SrSbAs [P2_1/m] by r2SCAN+rVV10 → plasma frequency 2.88 eV, rms electron group velocity at EF 5.89 ×10⁵ m/s, λ × ρ0 38.3 ×10⁻¹⁶ Ω m², lowest Drude plasma frequency 1.28 eV, maximum Drude plasma frequency 4.01 eV, ρλ product along the best axis 22.9 ×10⁻¹⁶ Ω m²
La2Ni3IrAs4 [P-4m2] by DFT-r2SCAN → plasma frequency 3.16 eV, rms electron group velocity at EF 4.73 ×10⁵ m/s, λ × ρ0 25.9 ×10⁻¹⁶ Ω m², lowest Drude plasma frequency 2.83 eV, maximum Drude plasma frequency 3.31 eV, ρλ product along the best axis 22.8 ×10⁻¹⁶ Ω m²
HfTi5Zn6 [Immm] by DFT-r2SCAN → plasma frequency 1.64 eV, rms electron group velocity at EF 2.50 ×10⁵ m/s, λ × ρ0 48.2 ×10⁻¹⁶ Ω m², lowest Drude plasma frequency 1.40 eV, maximum Drude plasma frequency 1.83 eV, ρλ product along the best axis 38.9 ×10⁻¹⁶ Ω m²
Mg3Ag5In [P6_3/mcm] by DFT-r2SCAN → plasma frequency 5.72 eV, rms electron group velocity at EF 9.97 ×10⁵ m/s, λ × ρ0 16.2 ×10⁻¹⁶ Ω m², lowest Drude plasma frequency 5.57 eV, maximum Drude plasma frequency 6.01 eV, ρλ product along the best axis 14.5 ×10⁻¹⁶ Ω m²
La4RuPd3 [Pmm2] by DFT-r2SCAN → plasma frequency 3.63 eV, rms electron group velocity at EF 4.47 ×10⁵ m/s, λ × ρ0 17.4 ×10⁻¹⁶ Ω m², lowest Drude plasma frequency 3.16 eV, maximum Drude plasma frequency 4.01 eV, ρλ product along the best axis 15.0 ×10⁻¹⁶ Ω m²
Ag4Au7Zn [P-1] by DFT-r2SCAN → plasma frequency 6.84 eV, rms electron group velocity at EF 10.9 ×10⁵ m/s, λ × ρ0 11.9 ×10⁻¹⁶ Ω m², lowest Drude plasma frequency 6.30 eV, maximum Drude plasma frequency 7.25 eV, ρλ product along the best axis 10.5 ×10⁻¹⁶ Ω m²
Sr2Rh3Sb4 [Fmmm] by DFT-r2SCAN → plasma frequency 2.27 eV, rms electron group velocity at EF 3.46 ×10⁵ m/s, λ × ρ0 35.8 ×10⁻¹⁶ Ω m², lowest Drude plasma frequency 1.67 eV, maximum Drude plasma frequency 2.69 eV, ρλ product along the best axis 24.5 ×10⁻¹⁶ Ω m²
LaNi2Au3 [Imm2] by DFT-r2SCAN → plasma frequency 2.03 eV, rms electron group velocity at EF 3.36 ×10⁵ m/s, λ × ρ0 42.5 ×10⁻¹⁶ Ω m², lowest Drude plasma frequency 1.79 eV, maximum Drude plasma frequency 2.18 eV, ρλ product along the best axis 37.6 ×10⁻¹⁶ Ω m²
Pd2RhTe4 [C2/m] by DFT-r2SCAN → plasma frequency 3.87 eV, rms electron group velocity at EF 5.23 ×10⁵ m/s, λ × ρ0 18.4 ×10⁻¹⁶ Ω m², lowest Drude plasma frequency 3.18 eV, maximum Drude plasma frequency 4.57 eV, ρλ product along the best axis 13.7 ×10⁻¹⁶ Ω m²
Pd8CuGa2 [Immm] by DFT-r2SCAN → plasma frequency 4.12 eV, rms electron group velocity at EF 4.23 ×10⁵ m/s, λ × ρ0 14.1 ×10⁻¹⁶ Ω m², lowest Drude plasma frequency 4.11 eV, maximum Drude plasma frequency 4.12 eV, ρλ product along the best axis 13.4 ×10⁻¹⁶ Ω m²
BaAu10Sn [Pmmm] by DFT-r2SCAN → plasma frequency 4.47 eV, rms electron group velocity at EF 6.79 ×10⁵ m/s, λ × ρ0 17.8 ×10⁻¹⁶ Ω m², lowest Drude plasma frequency 4.04 eV, maximum Drude plasma frequency 4.96 eV, ρλ product along the best axis 15.3 ×10⁻¹⁶ Ω m²
Ca7Ni4Sn13 [P4/m] by DFT-r2SCAN → plasma frequency 2.64 eV, rms electron group velocity at EF 3.77 ×10⁵ m/s, λ × ρ0 28.9 ×10⁻¹⁶ Ω m², lowest Drude plasma frequency 1.97 eV, maximum Drude plasma frequency 3.62 eV, ρλ product along the best axis 16.3 ×10⁻¹⁶ Ω m²